## GeSb2Se4, sheet
rev-vdW-DF2 results
remark: doubtful
electron affinity χ: 5.7 eV

## Fr2ZnCdAs2 in P-6m2, no. 187, 2/2 superlattice
r²SCAN results
V/N: 34 Å^3/atom

## Mn2Co2Pt2AlGa in Pmn21, 2 + 2 superlattice
r²SCAN results
calculated energy gap: 0.0 eV

## ZrVCN in Pmma
SevenNet-0 (machine-learned potential) results
GH: 100.7 GPa
modulus of elasticity (Hill average): 269.4 GPa
maximum zone-centre phonon frequency ω_max of the modelled cell: 753.8 1/cm
Poisson's ratio (Voigt–Reuss–Hill average): 0.337
longitudinal sound velocity vl (polycrystalline): 7.964 km/s
transverse acoustic velocity vT in polycrystalline form: 3.948 km/s

## CrMnO4 in Cmcm, no. 63
r2SCAN0 results
remark: not the ground state
magnetic moment per atom: 0.8 μB/atom
experiment: Mn0.5Cr0.5O2 (alloy, orthorhombically distorted rutile, CaCl2 type, Pnnm): saturation moment per atom 0.107 μB

## HfZrIn6 in I4mm, no. 107, 1/1 superlattice
GGA-PBEsol results
V/N: 21 Å^3/atom

## CsRbAgCuTe2 in P3m1, no. 156, 1/1 superlattice
HSE results
formation energy from the elements: -0.7 eV/atom

## SiGe in P2_1, no. 4, 4/4 superlattice
HSEsol results
calculated energy gap: 1.4 eV
experiment: Si0.5Ge0.5 (alloy, amorphous): optical gap 1.45 eV (film, hydrogenated a-Si,Ge:H, about 50 at.% Ge, glow discharge, Tauc plot)

## Sn4SSeTe2 in R-3m, no. 166
GGA-PBEsol results
V/N: 28 Å^3/atom

## trichromium silicide in Pm-3n, no. 223
DFT-LDA results
DOS near EF (about ±0.4 eV): 0.687 states/eV per atom

## Mg2Ga2S5, two-dimensional crystal, 2L, θ = 180°, S atop S
DFT-LDA results
ionisation energy: 5.7 eV

## Ir3Rh3Sn2 in R-3m, no. 166, 1/1 superlattice
PBEsol+DMFT results
largest long-lived d-shell local moment in the paramagnetic state: 0.073 μ_B
largest instantaneous d-shell magnetic moment: 1.226 μ_B
effective mass enhancement: 1.065

## NiSnBiSb in Pm, no. 6, 1/1 superlattice
GGA-PBEsol results
formation energy from the elements: 0.2 eV/atom

## ScCu4Sn in F-43m, no. 216
PET-OMat-S (machine-learned potential) results
formation energy from the elements: -0.2 eV/atom

## Mn5Fe in Cmmm, no. 65
MEAM (force field) results
V/N: 12 Å^3/atom

## Pt6AlGa in R-3m, no. 166, 2/2 superlattice
r²SCAN results
DOS near EF (about ±0.4 eV): 0.576 states/eV per atom

## MoWBC2 in Imm2, 1 + 1 superlattice
r²SCAN results
density ρ: 11.21 g/cm^3
mean NN distance: 1.878 angstrom
lattice constant a: 2.847 angstrom
b lattice parameter: 3.269 angstrom
c lattice constant: 10.02 angstrom

## CrFeCoRu in Pmm2, no. 25, 4/4 superlattice
GGA-PBEsol results
remark: doubtful
density ρ: 9.865 g/cm^3
mean NN distance: 2.502 angstrom
lattice constant a: 3.577 angstrom
b lattice parameter: 3.580 angstrom
c lattice constant: 14.08 angstrom
average distance from Fe to its 12 nearest neighbors: 2.522 angstrom

## L10 NiFe
HSE results
formation energy from the elements: -0.2 eV/atom

## Ta2RhAuCo2Cd2 in P-4m2, no. 115, 1/1 superlattice
MS-B86bl results
remark: doubtful: it includes the strain energy of another functional's geometry
formation energy from the elements: 0.0 eV/atom

## Ru4SiGe in P21/c, 2 + 2 superlattice
r²SCAN results
V/N: 13 Å^3/atom

## Cu2Al3 in P-3m1, no. 164
r²SCAN results
V/N: 15 Å^3/atom

## Al2AsP in P-6m2, 1 + 1 superlattice
DFT-LDA results
K0: 103 GPa

## Y2CrFeIn in Pmma, no. 51, 2/2 superlattice
r²SCAN results
DOS near EF (about ±0.4 eV): 0.903 states/eV per atom